First-principles data

- TaNb3AsBi3 in Pmm2, orthorhombic: DFT-HSE06 density of states within about 0.2 eV of the Fermi level 0.194 states/eV per atom
- Heusler MgYZn2: HISS computed band gap 0.00 eV
- CsKNa2S2 in P4mm, tetragonal: MGGAC electron effective mass 0.35 m_e
- rhombohedral graphite (C), [1-100]–[11-20] shear strain: +1.12%: optB88-vdW (remark: without LO-TO splitting) highest zone-center phonon 1559 cm-1 [lab value: unstrained C (diamond, Fd-3m): highest zone-centre phonon 1332.3 cm⁻¹ (triply degenerate, only first-order mode, Raman)]
- Pb4Cd2S3Se3 in C2/m, monoclinic: mTASK computed smallest direct gap 1.558 eV
- KHg2AlS4 in I222, orthorhombic, pressure: 1 GPa: DFT-r2SCAN volume 25.1 Å³/atom
- MgCd3SeTe3 in P3m1, trigonal, -0.75% axial strain in the [11-20] direction: PET-MAD-S 1.6 (machine-learned potential) volume 33.2 Å³/atom
- Y3TeS2 in P-3m1, trigonal: r²SCAN+SOC volume 23.7 Å³/atom
- Pb4CGe3 in P3m1, trigonal: r²SCAN+rVV10 computed band gap 0.00 eV
- MgGeSnS3 in P3m1, trigonal: DFT-PBEsol (remark: without LO-TO splitting) highest zone-center phonon 284 cm-1
- MgHg3S2SeTe in Cm: DFT-HSE06 formation energy -0.51 eV/atom
- KNa2H3 in Immm, orthorhombic: MACE-MPA-0 (machine-learned potential) lowest optical phonon at the zone centre (negative if imaginary) -82.64 cm⁻¹
- CaFeOS in P21, monoclinic, +2.4% biaxial strain parallel to (100): DFT-PBEsol magnetic moment 0.00 μB/atom
- RbCdIrH6 in F-43m, cubic: BLYP+D3(BJ)+SOC volume 11.6 Å³/atom
- Ag2ScInS4 in I-4, tetragonal: DFT-PBEsol mean electronic relative permittivity 7.161, long-wavelength refractive index (mean over directions) 2.676
- Fe2ZnGaAl2 in Amm2: DFT-r2SCAN density of states within about 0.4 eV of the Fermi level 0.619 states/eV per atom